Calculated properties

Within DFT (PBEsol), Nb substituting for Mo in MoAg (P21/m) (1 in 16) is found to have a substitution energy of -0.40 eV.
A substitutional Sb impurity at the Se site in ordered PbSe₀.₅Te₀.₅ (P-1) (1 in 8) was studied in AM05 (remark: doubtful: it includes the strain energy of another functional's geometry), where its substitution energy equals 1.67 eV.
A substitutional Mg impurity at the Cu site in CuAg₃Cl₄ (P-43m) (1 in 4) was studied in DFT (PBE), where its substitution energy equals -2.06 eV.
A substitutional Sn impurity at the Si site (site 1 of 3) in Ge₄Si₃C (R3m) (1 in 12) was studied in vdW-DF-cx (remark: doubtful: it includes the strain energy of another functional's geometry), where its substitution energy equals -0.83 eV.
K substituting for Ba (site 1 of 2) in Ba3HfTi2O9 (Pmm2) (1 in 6) was studied in vdW-DF (remark: doubtful: it includes the strain energy of another functional's geometry), where its substitution energy equals 4.13 eV.
Within DFT (PBE), Pb substituting for In (4-fold site) in InGaS3 (P1) (1 in 6) is found to have a substitution energy of 1.48 eV.
A substitutional Mg impurity at the Y site in sodium yttrium sulfide (R-3m) (1 in 7) was studied in PET-OMat-S (machine-learned potential), where its substitution energy equals 3.34 eV.
A substitutional Zr impurity at the Nb site in N-phase sodium niobate (1 in 6) was studied in DFT (PBE), where its substitution energy equals 0.69 eV.
Within DFT (PBEsol), a substitutional Sb impurity at the W site in WSiO₄ (I-4m2) (1 in 4) (remark: doubtful: it includes the strain energy of another functional's geometry) is found to have a substitution energy of 0.77 eV.
Within DFT (PBE), As substituting for P (next to 2 Ga and 2 In) in In4GaAlP6 (Pm) (1 in 12) is found to have a substitution energy of 0.04 eV.
A substitutional Rb impurity at the Cs site in perovskite cesium cadmium fluoride (1 in 8) was studied in PBE+D3(BJ) (remark: doubtful: it includes the strain energy of another functional's geometry), where its substitution energy equals 0.07 eV.
Zn substituting for Co in CoTe2 (Pnnm) (1 in 8) was studied in r2SCAN meta-GGA, where its substitution energy equals 0.20 eV.
A substitutional Ta impurity at the Mo site in sodium molybdate (Fd-3m) (1 in 8) was studied in DFT-LDA (remark: doubtful: it includes the strain energy of another functional's geometry), where its substitution energy equals 0.81 eV.
Within PET-OMAD-S (machine-learned potential), Bi substituting for S (next to 3 Ti) in TiMoS4 (P-6m2) (1 in 16) (remark: doubtful: it includes the strain energy of another functional's geometry) is found to have a substitution energy of 1.59 eV.
A substitutional In impurity at the Sn site in Ti₂CSn MAX phase (P6₃/mmc) (under +1.6% of biaxial strain in the (0001) plane (on the ordered crystal's own axes), 1 in 8) was studied in optB86b-vdW (remark: doubtful: it includes the strain energy of another functional's geometry), where its substitution energy equals 0.18 eV.
Within DFT (PBEsol), a substitutional Al impurity at the Be site in antifluorite diberyllium boride (1 in 32) (remark: doubtful: it includes the strain energy of another functional's geometry) is found to have a substitution energy of -0.06 eV.
In substituting for Cd in PbCdTe2 (R3m) (1 in 7) was studied in PET-OMAD-S+D3(BJ) (machine-learned potential), where its substitution energy equals -0.11 eV.
Within revTPSS, Cd substituting for Li in LiAg2 (P-3m1) (1 in 9) (remark: doubtful: it includes the strain energy of another functional's geometry) is found to have a substitution energy of -0.15 eV.
Within RPBE, a substitutional Br impurity at the Te site (site 1 of 3) in a sheet of ordered Sb₂S₁.₅Te₁.₅ (1 in 6) (remark: doubtful: it includes the strain energy of another functional's geometry) is found to have a substitution energy of -0.12 eV.
Au at a substitutional site in face-centered cubic ruthenium (1 in 27) was studied in MACE-MPA-0 (machine-learned potential), where its substitution energy equals 0.98 eV.
Within DFT (PBEsol), a substitutional As impurity at the Ge site (next to 3 Ge and 1 Si) in ordered Ge₂.₅Si₀.₅C (P3m1) (1 in 20) (remark: doubtful) is found to have a substitution energy of 0.36 eV.
Within DFT (PBE), a substitutional Cd impurity at the Al site (site 2 of 2) in InGa₃Al₂N₆ (P3m1) (1 in 6) (remark: doubtful: it includes the strain energy of another functional's geometry) is found to have a substitution energy of 5.01 eV.
A substitutional Sb impurity at the Ti site in geikielite (magnesium titanate) (R-3) (1 in 8) was studied in DFT (PBE) (remark: doubtful), where its substitution energy equals 6.70 eV.
Mn substituting for Co in LaCoCuSi2 (I-4m2) (1 in 5) was studied in PET-OMat-S (machine-learned potential), where its substitution energy equals 0.27 eV.
A substitutional In impurity at the Ge site in WGeSi (I4mm) (1 in 9) was studied in DFT (PBE) (remark: doubtful: it includes the strain energy of another functional's geometry), where its substitution energy equals 1.29 eV.
Within DFT (PBEsol), Al substituting for Sn in Sr2HfSnO6 (I4/m) (1 in 4) (remark: doubtful) is found to have a substitution energy of -1.13 eV.
Within PET-OMat-S (machine-learned potential), Sn substituting for Al (site 2 of 3) in Al3GaO6 (R3) (1 in 12) is found to have a substitution energy of 5.71 eV.
Within vdW-DF-C09, Cd substituting for Ga in InGaO3 (R-3) (1 in 8) (remark: doubtful: it includes the strain energy of another functional's geometry) is found to have a substitution energy of 3.79 eV.
Within PET-OMat-S (machine-learned potential), Ge substituting for Sb in MnPtSb (F-43m) (1 in 8) is found to have a substitution energy of 0.20 eV.
Within r2SCAN meta-GGA, a substitutional Co impurity at the Fe site in sodium ferrite (C2/m) (1 in 8) (remark: doubtful: it includes the strain energy of another functional's geometry) is found to have a substitution energy of 1.43 eV.
Mn substituting for Si in Ge6SiC (P3m1) (1 in 4) was studied in DFT (PBE), where its substitution energy equals 1.63 eV.
A substitutional In impurity at the Ge site (next to 2 Ge and 2 Si) in Ge₅Si (Cm) (under +1% of biaxial strain in the (001) plane, 1 in 25) was studied in DFT (PBEsol) (remark: doubtful), where its substitution energy equals 0.60 eV.